DFT results

- (010) Er₂SbSe surface in Pmmn, no. 59: r²SCAN (remark: on (010), next to Er) energy of dissociatively adsorbed NH₃ with adjacent fragments, using the r²SCAN functional -0.17 eV
- (211) OsMnTi₂ surface in Fm3̄m, no. 225: r²SCAN surface energy per unit area 2.6 J/m2
- (131) Nb₅TaC₆ surface in C2/m, no. 12: r²SCAN (remark: on (131), N next to Ta, H to C) energy of dissociatively adsorbed NH₃ with adjacent fragments, using the r²SCAN functional -0.03 eV
- (015) W₂TaB₄ surface in Immm, no. 71: r²SCAN surface energy per unit area 2.3 J/m2
- CdO in Fm-3m, interstitial N: r²SCAN binding energy (BE) of one additional N atom -4.27 eV, ΔV on adding one N atom 15.5 Å3, total magnetic moment of the cell with one extra N atom relative to the pristine cell 1.44 μB
- BaMgTe2 in Pnma, (001) surface: r²SCAN non-dissociative H₂ adsorption energy with the r2SCAN functional -0.11 eV
- Mo₃InSe₃ in P6₃/m, no. 176, neutral vacancy on the Se sublattice (V_Se), under selenium-rich conditions: r²SCAN E_f 3.2 eV
- KBaNbS4 in Pnma: G₀W₀@r2SCAN calculated QP gap at the G0W0 level 3.59 eV
- InSb-I: r2SCAN+rVV10 crystal density 5.67 g/cc, cohesive energy per atom 2.92 eV/atom; vs experimental value: density 5780 kg/m³, or 5.78 g/cm³ (zincblende, 298 K), cohesive energy 2.8 eV per atom (zincblende)
- Ca5Si2N6 in C2/c: HSE calculated minimum vertical gap between the valence and conduction bands 3.60 eV
- Bi4Sb3Te in Pm: r2SCAN+rVV10 crystal density 8.42 g/cc, E_hull (compound itself excluded from the hull) 56 meV atom⁻¹, cohesive energy per atom 2.62 eV/atom, Fermi-level density of states 0.52 per eV per atom
- (101̄2) benitoite-type TiBaGe₃O₉ surface: r²SCAN surface energy per unit area 1.1 J/m2
- (130) Sc₆SbS₄ surface in Cmcm, no. 63: the study of a molecule's splitting in DFT (r2SCAN, on a path from the gas that only a learned potential relaxed) (remark: on (130)) ΔE‡_diss from H₂(g) (r²SCAN) 0 eV
- TiPdAu2 in Pmmn, (010) surface: r²SCAN work function 4.8 eV
- ordered Mg₀.₅Zn₀.₅Te in P3m1, no. 156: HSE formation energy per atom -0.8 eV/atom
- TcTi₁₅Pb₁₆O₄₈ in I4mm, no. 107: r²SCAN net spin moment 0.0 μ_B/atom